Relaxed structures from a DFT study of H2O2 adsorbed on Ir(111) precovered with 7.8 Cl per nm²

They can include metastable forms and reference structures, such as a clean host or a free molecule. Learned potentials proposed many of the starting structures, and made any amorphous part.

A slab (Cl8H2Ir96O2), relaxed in rev-vdW-DF2 with the first 64 atoms held:
108
Lattice="10.9144 0 0 -5.4572 9.4522 0 0 0 30" pbc="T T F"
Ir 1.364 0.788 6
Ir 4.093 0.788 6
Ir 6.822 0.788 6
Ir 9.55 0.788 6
Ir 0 3.151 6
Ir 2.729 3.151 6
Ir 5.457 3.151 6
Ir 8.186 3.151 6
Ir -1.364 5.514 6
Ir 1.364 5.514 6
Ir 4.093 5.514 6
Ir 6.822 5.514 6
Ir -2.729 7.877 6
Ir 0 7.877 6
Ir 2.729 7.877 6
Ir 5.457 7.877 6
Ir 0 0 8.228
Ir 2.729 0 8.228
Ir 5.457 0 8.228
Ir 8.186 0 8.228
Ir -1.364 2.363 8.228
Ir 1.364 2.363 8.228
Ir 4.093 2.363 8.228
Ir 6.822 2.363 8.228
Ir -2.729 4.726 8.228
Ir 0 4.726 8.228
Ir 2.729 4.726 8.228
Ir 5.457 4.726 8.228
Ir -4.093 7.089 8.228
Ir -1.364 7.089 8.228
Ir 1.364 7.089 8.228
Ir 4.093 7.089 8.228
Ir 0 1.575 10.456
Ir 2.729 1.575 10.456
Ir 5.457 1.575 10.456
Ir 8.186 1.575 10.456
Ir -1.364 3.938 10.456
Ir 1.364 3.938 10.456
Ir 4.093 3.938 10.456
Ir 6.822 3.938 10.456
Ir -2.729 6.301 10.456
Ir 0 6.301 10.456
Ir 2.729 6.301 10.456
Ir 5.457 6.301 10.456
Ir -4.093 8.665 10.456
Ir -1.364 8.665 10.456
Ir 1.364 8.665 10.456
Ir 4.093 8.665 10.456
Ir 1.364 0.788 12.684
Ir 4.093 0.788 12.684
Ir 6.822 0.788 12.684
Ir 9.55 0.788 12.684
Ir 0 3.151 12.684
Ir 2.729 3.151 12.684
Ir 5.457 3.151 12.684
Ir 8.186 3.151 12.684
Ir -1.364 5.514 12.684
Ir 1.364 5.514 12.684
Ir 4.093 5.514 12.684
Ir 6.822 5.514 12.684
Ir -2.729 7.877 12.684
Ir 0 7.877 12.684
Ir 2.729 7.877 12.684
Ir 5.457 7.877 12.684
Ir -1.359 2.363 14.893
Ir 4.097 2.373 14.896
Ir 0.005 4.71 14.943
Ir 2.724 4.719 14.888
Ir 5.475 4.719 14.894
Ir 8.185 4.709 14.943
Ir -1.359 7.079 14.858
Ir 1.377 7.072 14.94
Ir 4.099 7.104 14.902
Ir 6.817 7.071 14.942
Ir -5.436 9.445 14.889
Ir -2.725 9.44 14.92
Ir 0.007 9.44 14.92
Ir 2.718 9.444 14.892
Ir 1.365 2.345 14.957
Ir 6.828 2.344 14.952
Ir 4.1 3.926 17.031
Ir -1.357 8.613 17.037
Ir 4.102 8.643 17.047
Ir 0.035 1.572 17.074
Ir 2.75 1.572 17.095
Ir 5.454 1.571 17.093
Ir 8.166 1.571 17.068
Ir -1.354 3.932 17.15
Ir 1.392 3.92 17.147
Ir 6.826 3.916 17.149
Ir -2.723 6.28 17.079
Ir 0.017 6.279 17.079
Ir 2.728 6.307 17.068
Ir 5.479 6.306 17.077
Ir -4.082 8.649 17.139
Ir 1.375 8.65 17.149
Cl 9.551 0.775 18.945
Cl 4.102 5.721 19.001
Cl -1.339 7.1 18.97
Cl 4.09 1.442 19.117
O -1.261 3.641 19.302
H -0.253 3.619 19.504
Cl 6.603 3.737 19.49
Cl 1.56 3.837 19.518
Cl -4.128 8.576 19.465
Cl 1.423 8.586 19.47
H 8.292 4.497 20.269
O -1.634 4.656 20.292

A slab (Cl8H2Ir96O2), relaxed in rev-vdW-DF2 with the first 64 atoms held:
108
Lattice="10.9144 0 0 -5.4572 9.4522 0 0 0 30" pbc="T T F"
Ir 1.364 0.788 6
Ir 4.093 0.788 6
Ir 6.822 0.788 6
Ir 9.55 0.788 6
Ir 0 3.151 6
Ir 2.729 3.151 6
Ir 5.457 3.151 6
Ir 8.186 3.151 6
Ir -1.364 5.514 6
Ir 1.364 5.514 6
Ir 4.093 5.514 6
Ir 6.822 5.514 6
Ir -2.729 7.877 6
Ir 0 7.877 6
Ir 2.729 7.877 6
Ir 5.457 7.877 6
Ir 0 0 8.228
Ir 2.729 0 8.228
Ir 5.457 0 8.228
Ir 8.186 0 8.228
Ir -1.364 2.363 8.228
Ir 1.364 2.363 8.228
Ir 4.093 2.363 8.228
Ir 6.822 2.363 8.228
Ir -2.729 4.726 8.228
Ir 0 4.726 8.228
Ir 2.729 4.726 8.228
Ir 5.457 4.726 8.228
Ir -4.093 7.089 8.228
Ir -1.364 7.089 8.228
Ir 1.364 7.089 8.228
Ir 4.093 7.089 8.228
Ir 0 1.575 10.456
Ir 2.729 1.575 10.456
Ir 5.457 1.575 10.456
Ir 8.186 1.575 10.456
Ir -1.364 3.938 10.456
Ir 1.364 3.938 10.456
Ir 4.093 3.938 10.456
Ir 6.822 3.938 10.456
Ir -2.729 6.301 10.456
Ir 0 6.301 10.456
Ir 2.729 6.301 10.456
Ir 5.457 6.301 10.456
Ir -4.093 8.665 10.456
Ir -1.364 8.665 10.456
Ir 1.364 8.665 10.456
Ir 4.093 8.665 10.456
Ir 1.364 0.788 12.684
Ir 4.093 0.788 12.684
Ir 6.822 0.788 12.684
Ir 9.55 0.788 12.684
Ir 0 3.151 12.684
Ir 2.729 3.151 12.684
Ir 5.457 3.151 12.684
Ir 8.186 3.151 12.684
Ir -1.364 5.514 12.684
Ir 1.364 5.514 12.684
Ir 4.093 5.514 12.684
Ir 6.822 5.514 12.684
Ir -2.729 7.877 12.684
Ir 0 7.877 12.684
Ir 2.729 7.877 12.684
Ir 5.457 7.877 12.684
Ir 2.752 0.009 14.883
Ir 5.472 0.002 14.933
Ir -1.36 2.371 14.869
Ir 1.371 2.368 14.937
Ir 6.816 2.358 14.937
Ir -0.006 4.715 14.935
Ir 8.173 4.734 14.887
Ir -4.091 7.096 14.932
Ir -1.361 7.088 14.854
Ir 1.366 7.068 14.888
Ir 4.105 7.08 14.939
Ir -5.445 9.444 14.87
Ir 2.726 9.446 14.874
Ir 4.1 2.37 14.978
Ir 2.732 4.722 14.962
Ir 5.459 4.723 14.972
Ir 8.177 1.545 17.03
Ir -0.004 1.597 17.031
Ir -2.721 6.323 17.048
Ir -0.018 6.285 17.048
Ir -1.333 8.643 17.039
Ir 4.133 8.653 17.037
Ir 2.741 1.56 17.111
Ir -1.383 3.944 17.081
Ir 6.838 3.944 17.111
Ir 2.722 6.298 17.102
Ir 1.376 8.626 17.08
Ir -4.055 8.677 17.073
Ir 5.481 1.548 17.155
Ir 1.34 3.926 17.154
Ir 4.111 3.926 17.165
Ir 5.479 6.326 17.154
Cl 9.564 0.782 18.978
Cl -1.34 7.047 19.048
Cl 2.057 0.432 19.141
Cl 8.169 3.874 19.144
Cl 2.121 7.447 19.145
O 3.894 4.246 19.271
Cl 5.62 1.156 19.426
Cl 1.074 3.863 19.509
Cl 5.706 6.686 19.474
H 3.011 3.896 19.624
O 4.873 3.896 20.295
H 5.344 4.775 20.313

A slab (Cl8H2Ir96O2), relaxed in rev-vdW-DF2 with the first 64 atoms held:
108
Lattice="10.9144 0 0 -5.4572 9.4522 0 0 0 30" pbc="T T F"
Ir 1.364 0.788 6
Ir 4.093 0.788 6
Ir 6.822 0.788 6
Ir 9.55 0.788 6
Ir 0 3.151 6
Ir 2.729 3.151 6
Ir 5.457 3.151 6
Ir 8.186 3.151 6
Ir -1.364 5.514 6
Ir 1.364 5.514 6
Ir 4.093 5.514 6
Ir 6.822 5.514 6
Ir -2.729 7.877 6
Ir 0 7.877 6
Ir 2.729 7.877 6
Ir 5.457 7.877 6
Ir 0 0 8.228
Ir 2.729 0 8.228
Ir 5.457 0 8.228
Ir 8.186 0 8.228
Ir -1.364 2.363 8.228
Ir 1.364 2.363 8.228
Ir 4.093 2.363 8.228
Ir 6.822 2.363 8.228
Ir -2.729 4.726 8.228
Ir 0 4.726 8.228
Ir 2.729 4.726 8.228
Ir 5.457 4.726 8.228
Ir -4.093 7.089 8.228
Ir -1.364 7.089 8.228
Ir 1.364 7.089 8.228
Ir 4.093 7.089 8.228
Ir 0 1.575 10.456
Ir 2.729 1.575 10.456
Ir 5.457 1.575 10.456
Ir 8.186 1.575 10.456
Ir -1.364 3.938 10.456
Ir 1.364 3.938 10.456
Ir 4.093 3.938 10.456
Ir 6.822 3.938 10.456
Ir -2.729 6.301 10.456
Ir 0 6.301 10.456
Ir 2.729 6.301 10.456
Ir 5.457 6.301 10.456
Ir -4.093 8.665 10.456
Ir -1.364 8.665 10.456
Ir 1.364 8.665 10.456
Ir 4.093 8.665 10.456
Ir 1.364 0.788 12.684
Ir 4.093 0.788 12.684
Ir 6.822 0.788 12.684
Ir 9.55 0.788 12.684
Ir 0 3.151 12.684
Ir 2.729 3.151 12.684
Ir 5.457 3.151 12.684
Ir 8.186 3.151 12.684
Ir -1.364 5.514 12.684
Ir 1.364 5.514 12.684
Ir 4.093 5.514 12.684
Ir 6.822 5.514 12.684
Ir -2.729 7.877 12.684
Ir 0 7.877 12.684
Ir 2.729 7.877 12.684
Ir 5.457 7.877 12.684
Ir 2.732 0.004 14.854
Ir -1.35 2.36 14.867
Ir 1.371 2.364 14.944
Ir 6.816 2.364 14.881
Ir -2.73 4.735 14.879
Ir 0.008 4.716 14.94
Ir -4.087 7.078 14.942
Ir -1.353 7.087 14.876
Ir 0.002 9.448 14.873
Ir 2.737 9.443 14.906
Ir 5.467 9.431 14.884
Ir 4.093 2.373 14.956
Ir 2.726 4.735 14.974
Ir 5.454 4.728 14.962
Ir 1.376 7.082 14.956
Ir 4.098 7.073 14.978
Ir 8.186 1.569 16.999
Ir -1.349 3.917 17.045
Ir -1.359 8.667 17.002
Ir 0.003 1.55 17.069
Ir 2.74 1.558 17.088
Ir 5.462 1.561 17.094
Ir 6.823 3.94 17.069
Ir -2.696 6.314 17.079
Ir -0.005 6.309 17.096
Ir -4.049 8.656 17.059
Ir 1.348 8.672 17.088
Ir 4.12 8.661 17.096
Ir 1.343 3.911 17.158
Ir 4.117 3.909 17.154
Ir 2.716 6.33 17.168
Ir 5.498 6.301 17.166
Cl 8.181 3.297 19.015
Cl 2.516 0.207 19.099
Cl 6.146 0.406 19.138
Cl 10.054 0.445 19.122
Cl -1.311 6.416 19.141
O 3.986 4.027 19.259
Cl 2.529 6.69 19.442
Cl 1.144 3.638 19.5
Cl 5.883 6.373 19.478
H 3.08 3.712 19.601
O 4.972 3.381 20.124
H 5.528 4.186 20.287

A slab (Cl8H2Ir96O2), relaxed in rev-vdW-DF2 with the first 64 atoms held:
108
Lattice="10.9144 0 0 -5.4572 9.4522 0 0 0 30" pbc="T T F"
Ir 1.364 0.788 6
Ir 4.093 0.788 6
Ir 6.822 0.788 6
Ir 9.55 0.788 6
Ir 0 3.151 6
Ir 2.729 3.151 6
Ir 5.457 3.151 6
Ir 8.186 3.151 6
Ir -1.364 5.514 6
Ir 1.364 5.514 6
Ir 4.093 5.514 6
Ir 6.822 5.514 6
Ir -2.729 7.877 6
Ir 0 7.877 6
Ir 2.729 7.877 6
Ir 5.457 7.877 6
Ir 0 0 8.228
Ir 2.729 0 8.228
Ir 5.457 0 8.228
Ir 8.186 0 8.228
Ir -1.364 2.363 8.228
Ir 1.364 2.363 8.228
Ir 4.093 2.363 8.228
Ir 6.822 2.363 8.228
Ir -2.729 4.726 8.228
Ir 0 4.726 8.228
Ir 2.729 4.726 8.228
Ir 5.457 4.726 8.228
Ir -4.093 7.089 8.228
Ir -1.364 7.089 8.228
Ir 1.364 7.089 8.228
Ir 4.093 7.089 8.228
Ir 0 1.575 10.456
Ir 2.729 1.575 10.456
Ir 5.457 1.575 10.456
Ir 8.186 1.575 10.456
Ir -1.364 3.938 10.456
Ir 1.364 3.938 10.456
Ir 4.093 3.938 10.456
Ir 6.822 3.938 10.456
Ir -2.729 6.301 10.456
Ir 0 6.301 10.456
Ir 2.729 6.301 10.456
Ir 5.457 6.301 10.456
Ir -4.093 8.665 10.456
Ir -1.364 8.665 10.456
Ir 1.364 8.665 10.456
Ir 4.093 8.665 10.456
Ir 1.364 0.788 12.684
Ir 4.093 0.788 12.684
Ir 6.822 0.788 12.684
Ir 9.55 0.788 12.684
Ir 0 3.151 12.684
Ir 2.729 3.151 12.684
Ir 5.457 3.151 12.684
Ir 8.186 3.151 12.684
Ir -1.364 5.514 12.684
Ir 1.364 5.514 12.684
Ir 4.093 5.514 12.684
Ir 6.822 5.514 12.684
Ir -2.729 7.877 12.684
Ir 0 7.877 12.684
Ir 2.729 7.877 12.684
Ir 5.457 7.877 12.684
Ir 8.192 0.002 14.854
Ir -1.359 2.362 14.945
Ir 1.361 2.359 14.871
Ir 4.111 2.365 14.876
Ir 6.83 2.369 14.948
Ir 0.001 4.719 14.929
Ir 2.742 4.736 14.875
Ir 1.362 7.089 14.876
Ir 4.101 7.076 14.94
Ir -2.727 9.442 14.908
Ir 0.004 9.446 14.873
Ir 5.455 9.431 14.883
Ir -2.727 4.726 14.986
Ir 5.471 4.728 14.969
Ir -4.084 7.077 14.976
Ir -1.363 7.08 14.961
Ir 2.742 1.572 17.002
Ir 1.366 3.915 17.036
Ir 1.379 8.67 17.01
Ir 4.071 8.659 17.047
Ir 0.013 1.556 17.087
Ir 5.469 1.55 17.076
Ir 8.197 1.565 17.082
Ir -1.332 3.919 17.147
Ir 4.108 3.943 17.071
Ir 0.023 6.308 17.093
Ir 2.713 6.315 17.077
Ir -4.1 8.67 17.1
Ir -1.34 8.668 17.092
Ir 6.819 3.909 17.174
Ir -2.707 6.323 17.174
Ir 5.437 6.306 17.162
Cl 2.754 3.285 19.003
Cl 8.302 0.129 19.069
Cl 0.817 0.44 19.128
Cl 4.721 0.381 19.139
Cl 1.313 6.378 19.148
O -1.012 4.051 19.267
Cl 5.048 6.485 19.432
Cl 6.636 3.576 19.49
Cl -2.505 6.531 19.517
H -1.546 4.863 19.594
H 8.545 2.945 20.054
O -1.373 2.957 20.164

A slab (Cl8H2Ir96O2), relaxed in rev-vdW-DF2 with the first 64 atoms held:
108
Lattice="10.9144 0 0 -5.4572 9.4522 0 0 0 30" pbc="T T F"
Ir 1.364 0.788 6
Ir 4.093 0.788 6
Ir 6.822 0.788 6
Ir 9.55 0.788 6
Ir 0 3.151 6
Ir 2.729 3.151 6
Ir 5.457 3.151 6
Ir 8.186 3.151 6
Ir -1.364 5.514 6
Ir 1.364 5.514 6
Ir 4.093 5.514 6
Ir 6.822 5.514 6
Ir -2.729 7.877 6
Ir 0 7.877 6
Ir 2.729 7.877 6
Ir 5.457 7.877 6
Ir 0 0 8.228
Ir 2.729 0 8.228
Ir 5.457 0 8.228
Ir 8.186 0 8.228
Ir -1.364 2.363 8.228
Ir 1.364 2.363 8.228
Ir 4.093 2.363 8.228
Ir 6.822 2.363 8.228
Ir -2.729 4.726 8.228
Ir 0 4.726 8.228
Ir 2.729 4.726 8.228
Ir 5.457 4.726 8.228
Ir -4.093 7.089 8.228
Ir -1.364 7.089 8.228
Ir 1.364 7.089 8.228
Ir 4.093 7.089 8.228
Ir 0 1.575 10.456
Ir 2.729 1.575 10.456
Ir 5.457 1.575 10.456
Ir 8.186 1.575 10.456
Ir -1.364 3.938 10.456
Ir 1.364 3.938 10.456
Ir 4.093 3.938 10.456
Ir 6.822 3.938 10.456
Ir -2.729 6.301 10.456
Ir 0 6.301 10.456
Ir 2.729 6.301 10.456
Ir 5.457 6.301 10.456
Ir -4.093 8.665 10.456
Ir -1.364 8.665 10.456
Ir 1.364 8.665 10.456
Ir 4.093 8.665 10.456
Ir 1.364 0.788 12.684
Ir 4.093 0.788 12.684
Ir 6.822 0.788 12.684
Ir 9.55 0.788 12.684
Ir 0 3.151 12.684
Ir 2.729 3.151 12.684
Ir 5.457 3.151 12.684
Ir 8.186 3.151 12.684
Ir -1.364 5.514 12.684
Ir 1.364 5.514 12.684
Ir 4.093 5.514 12.684
Ir 6.822 5.514 12.684
Ir -2.729 7.877 12.684
Ir 0 7.877 12.684
Ir 2.729 7.877 12.684
Ir 5.457 7.877 12.684
Ir 2.736 0.013 14.907
Ir 8.193 0.013 14.908
Ir -1.352 2.353 14.898
Ir 1.359 2.351 14.898
Ir 4.106 2.352 14.898
Ir 6.815 2.352 14.899
Ir -2.722 4.74 14.907
Ir 2.736 4.74 14.91
Ir -1.352 7.081 14.898
Ir 1.358 7.077 14.901
Ir 4.106 7.079 14.9
Ir 6.816 7.079 14.897
Ir 0.005 4.706 14.953
Ir 5.461 4.707 14.955
Ir 0.005 9.434 14.953
Ir 5.463 9.434 14.951
Ir 0.009 1.548 17.145
Ir 5.47 1.548 17.146
Ir 8.194 1.549 17.062
Ir 2.737 1.551 17.063
Ir -1.339 3.935 17.078
Ir 1.354 3.935 17.077
Ir 4.12 3.935 17.082
Ir 6.813 3.936 17.076
Ir -2.72 6.276 17.061
Ir 0.011 6.273 17.146
Ir 2.738 6.272 17.07
Ir 5.469 6.273 17.149
Ir -4.101 8.663 17.073
Ir -1.337 8.663 17.078
Ir 1.356 8.66 17.077
Ir 4.12 8.66 17.078
Cl 2.73 3.138 18.962
Cl 8.192 3.177 18.978
Cl -2.717 7.931 18.976
Cl 2.742 7.912 18.979
Cl 0.002 1.32 19.456
Cl 5.469 1.327 19.459
Cl -0.073 6.037 19.476
Cl 5.543 6.103 19.484
H 3.871 5.334 20.793
H 1.583 6.155 21.08
O 3.072 4.997 21.265
O 2.415 6.255 21.596

A slab (Cl8Ir96), relaxed in rev-vdW-DF2 with the first 64 atoms held:
104
Lattice="10.9144 0 0 -5.4572 9.4522 0 0 0 30" pbc="T T F"
Ir 1.364 0.788 6
Ir 4.093 0.788 6
Ir 6.822 0.788 6
Ir 9.55 0.788 6
Ir 0 3.151 6
Ir 2.729 3.151 6
Ir 5.457 3.151 6
Ir 8.186 3.151 6
Ir -1.364 5.514 6
Ir 1.364 5.514 6
Ir 4.093 5.514 6
Ir 6.822 5.514 6
Ir -2.729 7.877 6
Ir 0 7.877 6
Ir 2.729 7.877 6
Ir 5.457 7.877 6
Ir 0 0 8.228
Ir 2.729 0 8.228
Ir 5.457 0 8.228
Ir 8.186 0 8.228
Ir -1.364 2.363 8.228
Ir 1.364 2.363 8.228
Ir 4.093 2.363 8.228
Ir 6.822 2.363 8.228
Ir -2.729 4.726 8.228
Ir 0 4.726 8.228
Ir 2.729 4.726 8.228
Ir 5.457 4.726 8.228
Ir -4.093 7.089 8.228
Ir -1.364 7.089 8.228
Ir 1.364 7.089 8.228
Ir 4.093 7.089 8.228
Ir 0 1.575 10.456
Ir 2.729 1.575 10.456
Ir 5.457 1.575 10.456
Ir 8.186 1.575 10.456
Ir -1.364 3.938 10.456
Ir 1.364 3.938 10.456
Ir 4.093 3.938 10.456
Ir 6.822 3.938 10.456
Ir -2.729 6.301 10.456
Ir 0 6.301 10.456
Ir 2.729 6.301 10.456
Ir 5.457 6.301 10.456
Ir -4.093 8.665 10.456
Ir -1.364 8.665 10.456
Ir 1.364 8.665 10.456
Ir 4.093 8.665 10.456
Ir 1.364 0.788 12.684
Ir 4.093 0.788 12.684
Ir 6.822 0.788 12.684
Ir 9.55 0.788 12.684
Ir 0 3.151 12.684
Ir 2.729 3.151 12.684
Ir 5.457 3.151 12.684
Ir 8.186 3.151 12.684
Ir -1.364 5.514 12.684
Ir 1.364 5.514 12.684
Ir 4.093 5.514 12.684
Ir 6.822 5.514 12.684
Ir -2.729 7.877 12.684
Ir 0 7.877 12.684
Ir 2.729 7.877 12.684
Ir 5.457 7.877 12.684
Ir -1.358 2.352 14.926
Ir 1.365 2.358 14.873
Ir 4.11 2.367 14.882
Ir 6.829 2.367 14.949
Ir 0.008 4.722 14.917
Ir 2.745 4.737 14.882
Ir 1.364 7.089 14.876
Ir 4.104 7.076 14.948
Ir -2.728 9.442 14.911
Ir 0.002 9.447 14.872
Ir 5.455 9.428 14.889
Ir 2.732 9.451 14.859
Ir 5.47 4.725 14.975
Ir 8.176 4.735 14.952
Ir -4.083 7.081 14.981
Ir -1.362 7.082 14.96
Ir 2.741 1.574 17.005
Ir 1.373 8.667 17.006
Ir 0.005 1.571 17.094
Ir 5.47 1.553 17.081
Ir 8.203 1.572 17.089
Ir -1.334 3.916 17.071
Ir 1.343 3.919 17.054
Ir 4.106 3.944 17.076
Ir 0.015 6.29 17.102
Ir 2.711 6.316 17.082
Ir -4.101 8.67 17.102
Ir -1.342 8.666 17.094
Ir 4.064 8.66 17.06
Ir 6.837 3.912 17.167
Ir -2.696 6.305 17.171
Ir 5.44 6.305 17.168
Cl 2.771 3.288 19.009
Cl 8.402 0.175 19.087
Cl 4.761 0.377 19.137
Cl 0.858 0.454 19.132
Cl 1.333 6.398 19.145
Cl 6.838 3.559 19.445
Cl 5.108 6.445 19.442
Cl -2.416 6.453 19.452
